Calculated properties

H-occupied O vacancy in amorphous In-Sc oxide with In:Sc = 5:1 / HSE06 (relaxed in HSE06) (remark: a learned potential made the glass; not checked against measurements; the RPA puts such levels lower in energy; some of its traps are shallow in r2SCAN, and may ionise in a larger cell; leaves out sites that trap nothing; at some sites another trap is over 1 eV lower) / σ of ε(+1/-1) over sites: 0.35 eV / σ[ε(+1/-1)] over sites, any downhill hops included for each charge state: 0.10 eV
ReF6 + AlH3 → ReHF5 + AlH2F (gas-phase ligand exchange) / ωB97M-V//ωB97X-D3(BJ) (remark: not checked against measurements; strong spin-orbit coupling is left out) / enthalpy change from reactants to products at 298 K: -104.9 kJ/mol / ΔG_rxn (100 °C, 1 bar): -118.4 kJ/mol / ΔG_rxn (200 °C, 1 bar): -122.0 kJ/mol / ΔG_rxn (300 °C, 1 bar): -125.5 kJ/mol / ΔG_rxn (400 °C, 1 bar): -128.9 kJ/mol
defective anatase TiO2 (12 f.u. cell, 4 Ti → Sb, 1 Ti vacancy), most stable configuration found, fully relaxed cell, P1 symmetry / HSE06 on r2SCAN+rVV10 geometries (remark: not checked against measurements) / theoretical band gap Eg: 4.3 eV
zinc-blende SiGe (F-43m), cobalt-on-silicon substitution, an ordered alloy, charge -2, spin 3/2, about Td symmetry, nucleus: Si with 4 Ge at 2.40 to 2.41 Å, 5.53 Å from the atom with the most spin, mean of 6 alike / HSE06 / atomic spin population (Voronoi partitioning): 0.001 electrons
bare Ge(100), with buckled dimers (p(2×2)), Mo atom (bonded to O and 4 Cl) of intact adsorbed MoOCl4, coverage 0.78 per nm² / r2SCAN on r2SCAN+rVV10 geometries (remark: at best metastable, as a reacted form is lower; less sure, as electrons probably drifted into a level that the hole pulls down) / atoms-in-molecules (AIM) charge on Mo with the core vacancy present and its charge counted: 1.68 e / gain in QTAIM electron population of the adsorbate due to the core hole (exaggerates the charge transfer): 0.58
divanadium nitride (P-31m), iron diffusion by exchange with a vacancy, on the V sublattice, in a pair with one V vacancy / r2SCAN (remark: this method missed its lab check) / diffusion activation energy at constant vacancy concentration: 2.29 eV
4H-carborundum (P63mc), chlorine-scandium pair (Cl_C–Sc_Si), 4H polytype, charge +1, spin 1/2, on the quasi-cubic site of C and the quasi-cubic site of Si, about Cs symmetry, nucleus: Sc with 4 C at 2.06 to 2.36 Å and 1 Cl at 2.49 Å, part of the defect, 4.11 Å from the atom with the most spin / PBEsol on HSE06 geometries (remark: transition-metal guests' couplings missed their lab check) / Fermi contact hyperfine coupling of ⁴⁵Sc: 1.23 MHz / axial ⁴⁵Sc HFC parameter b (A∥ = A_iso + 2b): 0.65 MHz
amorphous In-Zn mixed oxide with a molar In-to-Zn ratio of 5:1, O atom (bonded to 4 In; 3.32 Å from the defect) at an O vacancy holding one H (charge -1; as H on metal; the missing O was bonded to 3 In; nearest metals In at 1.7 Å, In at 2.0 Å, In at 2.3 Å, In at 2.9 Å and Zn at 3.4 Å) / r2SCAN (remark: not checked against measurements; a learned potential made the glass; the structure isn't a minimum in HSE06; it may ionize in a larger cell; metals trap two of the electrons, and in HSE06 such forms are almost never as stable as charge +1; without the cell's charged background, about 0.2 eV higher per unit of positive charge; with the core hole its sign may differ) / initial-state chemical shift of the O 1s binding energy from its mean in the defect-free film: 0.06 eV / defect-induced initial-state shift in the O 1s binding energy of the same atom: -0.19 eV
hydroxylated tetragonal SrTiO3(001) (SrO termination, reconstructed) with Sr-Sr bridging OH and lattice OH, after adsorbing 5.0 HF per nm², 1.21 nm² slab cell / r2SCAN+rVV10 (remark: a rebuilt layer, which a real surface needn't reach) / mean QTAIM (Bader) atomic charge in the starting surface, surface O subsequently bonded to 1 added H: -1.32 e / post-modification mean Bader charge of surface O bound to 1 added H: -1.30 e / mean length of the intact back bonds to Sr, Ti before the modification (surface O bonded to 1 H of the added atoms): 2.463 Å / mean length of the intact back bonds to Sr, Ti after the modification (surface O bonded to 1 H of the added atoms): 2.603 Å
elemental silicon, aluminum-selenium pair (Al_Si–Se_Si), energetically preferred configuration in each charge state / HSE06 / Ω_rel at q = 0: 8.6 Å^3 / strain derivative of the formation energy in charge state 0 under tensile biaxial strain in the (001) plane: -66 meV/% / dE_f/dε for uniaxial stress ∥ [110] (ε > 0 in tension, q = 0, min. over orientations): -49 meV/% / rate of change of the formation energy with uniaxial-stress tensile strain along [110], q = 0, highest value over orientations: -13 meV/%
bixbyite In2O3 (Ia-3), Zn on In's site next to Zn on In's site, charge -1, spin 1/2, on the In site with 6 O at a mean 2.18 Å and the In site with 6 O at a mean 2.19 Å, about C1 symmetry, nucleus: In with 6 O at 2.14 to 2.21 Å, 3.97 Å from the atom with the most spin / PBEsol on HSE06 geometries (remark: this charge is never the stable one; the isotropic part lacks core polarization) / indium-115 isotropic HFC constant: -38.6 MHz / ¹¹⁵In anisotropic HF coupling A_aniso (A∥ = A_iso + 2A_aniso): 1.19 MHz
Mg/Ti co-substituted wurtzite AlN with cation-site fractions of 8.33% Mg and 8.33% Ti, (0001) epitaxial film, +2% biaxial strain, alloy modeled by one Al40Mg4Ti4N48 SQS, polarization reversal of 48 formula units along the lowest path found without constraints / LDA (remark: not checked against measurements) / ferroelectric switching barrier: 71.0 meV per formula unit
La2Si2O7 (amorphous), one Ar atom, most stable site in a single supercell, center 2.63 Å from the nearest unperturbed host atom, shortest guest–host distance d(Ar–O) = 2.80 Å / r2SCAN+rVV10 (remark: not checked against measurements; a learned potential made the glass) / binding energy of the dissolved species in the host (free gas as zero, negative if bound): 0.13 eV / E_sol(with ZPE) − E_sol(without ZPE): 0.02 eV
P42/nmc tetragonal ZrO2:(La,Cl), La on 6.25% of cation sites, Cl on 3.12% of anion sites, zero stress, one Zr30La2O62Cl2 special quasirandom structure (SQS) / PBEsol (remark: not checked against measurements; the tetragonal cell is distorted, and is tetragonal only on average) / ⟨ε∞⟩: 5.50
the aqueous cleavage of the Si-N bond of Si(NH2)2F-NHSiH3 (a cluster model of silicon nitride) by H3PO4 with H3O⁺, 3 further explicit waters, etchant at 1 mol/L, its parts already together, associative path / ωB97M-V/C-PCM//B3LYP-D4 (remark: this method missed its lab check) / reactant-complex free energy at 25 °C, referenced to the free reactants: -9.5 kJ/mol / ΔG for forming the first intermediate, an adduct, from the separate reactants at 25 °C: -37.8 kJ/mol / Gibbs free energy of TS2 (3 H transfers) relative to the separated reactants at 25 °C: -19.3 kJ/mol / Gibbs free energy of the second intermediate (adduct) relative to the separated reactants at 25 °C: -75.9 kJ/mol / ΔG(TS3, Si–O formation) vs. separated reactants at 25 °C: -25.7 kJ/mol / Gibbs free energy of the third intermediate (adduct) relative to the separated reactants at 25 °C: -78.2 kJ/mol
amorphous In-Ga oxide (In:Ga = 2:1), O atom (bonded to 4 In; 3.77 Å from the defect) (the lower in coupling of 2 such) at an O vacancy with one H 4.3 Å away (charge -1; as H on metal; the missing O was bonded to 2 In and 1 Ga; the metals nearest to the vacant site are In at 1.8 Å, In at 2.0 Å, In at 2.2 Å, In at 2.3 Å and In at 3.8 Å) / LAK on r2SCAN geometries (remark: such values missed their lab check; a learned potential made the glass; it may ionize in a larger cell; metals trap two of the electrons, and in HSE06 such forms are almost never as stable as charge +1) / electric quadrupole coupling constant C_Q of the O-17 nucleus: -2.01 MHz
tantalum(III) nitride (P-6m2), tin diffusion by exchange with a vacancy, N-site species + V_N pair, chemical-potential range cut off by elemental precipitation or spontaneous vacancies, stability against other compounds not imposed / r2SCAN (remark: this method missed its lab check; may not be converged with the cell's size; a structure wasn't relaxed in its final electronic state; diffusion in real samples may be far faster) / activation energy of diffusion with equilibrium vacancies, Ta-rich: 6.50 eV / activation energy of diffusion with equilibrium vacancies, N-rich: 9.15 eV
water attack on the Ge-H bond of the Ge(SiH3)3-H cluster (model for SiGe), aided by H3PO4, in aqueous solution, 3 extra explicit H2O, [etchant] = 1 M, direct route, no adduct / PBE0-D3(BJ)/SMD//B3LYP-D4 (remark: this method missed its lab check; the change with temperature is unreliable; ωB97M-V's barriers for Ge and SiGe are far above those from measured etch rates) / per-bond log10 TST rate (rate in s⁻¹) for 1 M etchant at T = 80 °C: -10.5 / per-bond log10 TST rate (rate in s⁻¹) for 1 M etchant at T = 160 °C: -7.8
non-crystalline SiO2 bearing 4.1 fluorine atoms per nm², etch step (*O)SiF3 + CF2(g) → SiF3-CF2-*O (CF2 inserting into the Si-O back bond; once the site has reacted with 2 HF), pre-reaction Si–F 1.56/1.57/1.57 Å, Si–O 1.60 Å at the reacting Si, 1.60 Å bond cleaved, 1.45 nm² in-plane cell / transition-state theory on HSE06-D3(BJ)//r2SCAN+rVV10 (remark: r2SCAN+rVV10 missed its lab check on barriers; one patch of a glass that a learned potential made; one site of one small amorphous model; the surface is metastable, as it has a lower form) / log10(r/s⁻¹) for barrier crossing per vacant site from the gas at 1 Torr and 25 °C: -13.4 / log10(r/s⁻¹) for barrier crossing per vacant site from the gas at 1 Torr and 250 °C: -7.8 / log10(r/s⁻¹) for barrier crossing per vacant site from the gas at 1 Torr and 600 °C: -4.7 / log10 of the rate constant in s⁻¹ for reaction from the adsorbed state at 25 °C: -6.8 / log10 of the rate constant in s⁻¹ for reaction from the adsorbed state at 250 °C: 0.0
Zn2SiO4 (amorphous), reaction Si-O + NH3 → Si-NH2 + H-O of one molecule with one Si-O bond, for a representative 1.61 Å bond between the Si under attack (bound to 4 O) and the leaving-group O (bound to 1 Si and 2 Zn, at 108° and 143° to the bond) / transition-state theory on r2SCAN+rVV10 (remark: not checked against measurements; a learned potential made the glass; other bonds change too; includes the molecule's move from another atom, where it may react more easily; the attacked bond doesn't fully break; no tunnelling or back reaction) / log10 of the frequency factor in s⁻¹ at 25 °C, zero-point term included: 14.5 / log10 of the frequency factor in s⁻¹ at 400 °C, zero-point term included: 13.7 / log10 of the frequency factor in s⁻¹ at 900 °C, zero-point term included: 13.5
Langmuir–Hinshelwood step acac(a) + HCOOH(a) → Hacac(a) + HCOO(a) over Rh(100), Hacac: acetylacetone (enol), acac: acetylacetonate / harmonic transition-state theory on RPBE//rev-vdW-DF2 (remark: a lower minimum lies just before the saddle) / log10(kf/s⁻¹) at 200 °C, per site at unit coverages: 12.5 / log10(kf/s⁻¹) at 300 °C, per site at unit coverages: 12.4 / log10(kf/s⁻¹) at 400 °C, per site at unit coverages: 12.3
MgO (Fm-3m), Al on Mg's site next to interstitial H, charge +1, spin 1/2, about Cs symmetry / HSE06 (remark: this charge is never the stable one) / sum of Al atomic spin populations: 0.00 electrons / sum of H atomic spin populations: 0.51 electrons / sum of Mg atomic spin populations: 0.02 electrons / sum of O atomic spin populations: 0.47 electrons
second transition state of F⁻-induced Si-Si bond cleavage in the Si cluster model Si(SiH3)(OH)2-SiH3 in aqueous solution, 6 further explicit waters, etchant at 1 mol/L, associative path; at this point: Si-Si breaks / ωB97M-V/SMD//B3LYP-D4 / Si(central)–Si(leaving) Wiberg index: 0.24 / partial charge on the central Si from IAO population analysis: 1.48 e / leaving-silicon IAO charge: -0.23 e
amorphous InGaZnO_x (In/Ga/Zn molar ratio 5/1/3), In atom (bonded to 5 O; 3.29 Å from the defect) at an O vacancy with one H 2.5 Å away (charge -1; as H on metal; the missing O was bonded to 2 In, 1 Ga and 1 Zn; the metals nearest to the vacant site are In at 1.8 Å, In at 1.9 Å, In at 2.7 Å, In at 3.3 Å and Ga at 3.6 Å) / r2SCAN (remark: such values missed their lab check, which had only other elements; a learned potential made the glass; it may ionize in a larger cell; metals trap two of the electrons, and in HSE06 such forms are almost never as stable as charge +1) / quadrupole coupling constant C_Q of ¹¹⁵In: -207 MHz / electric field gradient asymmetry parameter: 0.65
amorphous InGaZnO4 (cooled at 3 K/ps), O atom (neighbours Ga at 1.89 Å (which has 5 O), In at 2.14 Å (6 O), In at 2.24 Å (4 O), In at 2.28 Å (6 O); 2.93 Å from the defect) at an O vacancy holding one H (charge 0; as H on metal; the missing O was bonded to 2 In and 1 Zn; nearest metals In at 1.9 Å, In at 2.1 Å, Zn at 2.1 Å, Ga at 3.3 Å and Zn at 3.4 Å) / HSE06 on r2SCAN geometries (remark: not checked against measurements; a learned potential made the glass; it may ionize in a larger cell; this form is never the stable one in HSE06) / isotropic ¹⁷O hyperfine constant a_iso: -62.3 MHz / oxygen-17 principal hyperfine parameter A of smallest magnitude: -55.8 MHz / principal ¹⁷O hyperfine coupling constant of intermediate magnitude: -55.8 MHz / principal ¹⁷O hyperfine coupling constant of largest magnitude: -75.4 MHz
R-3c α-Ga2O3 with 1.56% Sb_Ga (Sb concentration 6.5×10²⁰ cm⁻³), periodic array of neutral dopants, at the undoped r2SCAN lattice, site symmetry 3 / r2SCAN (remark: not checked against measurements) / ⟨dNN⟩ around Sb: 2.204 Å / minimum nearest-neighbor bond length d_min of Sb: 2.161 Å / largest distance from Sb to a nearest neighbor: 2.248 Å / Sb off-centering distance: 0.19 Å / average nearest-neighbor distance of the replaced atom in the undoped crystal: 1.999 Å
amorphous TiSi2O6, reaction Si-O + H2O → Si-OH + H-O of one molecule with one Si-O bond, at one 1.66 Å bond picked for a low transition state, with the attacked Si bonded to 4 O, and the leaving O to 1 Si and 1 Ti at an angle of 142° to the bond / r2SCAN+rVV10 (remark: a learned potential made the glass; other bonds change too; rough, as the saddle's unstable mode wasn't resolved; counted from a lower form of the glass) / ΔZPE‡ relative to the separated gas molecule and glass host: 0.06 eV
gas-phase insertion MoHCp(CO)3 + SiF2 → Mo(SiHF2)Cp(CO)3 / PW6B95-D3(BJ)//ωB97X-D3(BJ) (remark: the same calculation in ωB97M-V missed its lab check on activation energies; part of the path wasn't followed, so the barrier may be higher) / activation enthalpy ΔH‡ at 298 K relative to separated reactants (singlet pathway): 78.1 kJ/mol
a Si dangling bond (backed by three Si) near the interface of HfSiO4 on Si(001), 0.6 Å into the Si from interface 1, the upper (001) face of Si against HfSiO4, total charge -1, reaction: Si-H + H in a bond of the channel → bare Si + H2 / r2SCAN + transition-state theory with a kT/h prefactor (remark: one path at one site in one model; the bonds that change differ from those named; the same calculation in HSE06 missed its lab check) / lg(kf/s⁻¹), ZPE-corrected, at 125 °C: 4.3 / lg(kf/s⁻¹), ZPE-corrected, at 400 °C: 8.0 / common logarithm of the zero-point-corrected back-reaction rate in s⁻¹ at 125 °C: 3.6 / common logarithm of the zero-point-corrected back-reaction rate in s⁻¹ at 400 °C: 7.6
gallium mononitride, indium-zinc pair (In_Ga–Zn_Ga), charge state -1 / r2SCAN (remark: such values missed their lab check) / initial-state ΔBE(N 1s) vs. defect-free crystal (single atom at r = 1.3 Å from defect center): -0.97 eV / initial-state ΔBE(N 1s) vs. defect-free crystal (single atom at r = 2.3 Å from defect center): -0.52 eV / initial-state ΔBE(N 1s) vs. defect-free crystal (single atom at r = 2.5 Å from defect center): -0.83 eV / initial-state ΔBE(N 1s) vs. defect-free crystal (single atom at r = 2.6 Å from defect center): -0.82 eV / N 1s binding-energy shift from the defect-free crystal in the initial-state approximation (average of 2 atoms 3.3 Å from the defect center): -0.47 eV / initial-state ΔBE(N 1s) vs. defect-free crystal (single atom at r = 3.4 Å from defect center): -0.88 eV
gaseous WF5(OiPr), name: pentafluoro(isopropoxo)tungsten / G0W0@ωB97X-D3(BJ)//ωB97X-D3(BJ) (remark: not checked against measurements) / binding energy of occupied level 19, counted from the highest, with levels of like energy grouped: 25.8 eV / binding energy of occupied level 20, counted from the highest, with levels of like energy grouped: 32.2 eV / binding energy of occupied level 21, counted from the highest, with levels of like energy grouped: 36.4 eV / binding energy of occupied level 22, counted from the highest, with levels of like energy grouped: 37.1 eV
monoclinic zirconium oxide, carbon-carbon pair (C_O–C_O), charge -1, spin 1/2, on the O site with 4 Zr at a mean 2.21 Å and the O site with 3 Zr at a mean 2.09 Å, about C1 symmetry, nucleus: O with 3 Zr at 2.06 to 2.13 Å, 4.9 Å from the atom with the most spin / DD-PBE0 on HSE06 geometries (remark: this charge is never the stable one) / ¹⁷O Fermi contact term: -6.19 MHz / axial component of the ¹⁷O hyperfine tensor, (A∥ − A_iso)/2: -0.80 MHz / electric quadrupole interaction constant eQV_zz/h of O-17: -0.97 MHz / atomic spin population (Voronoi partitioning): 0.005 electrons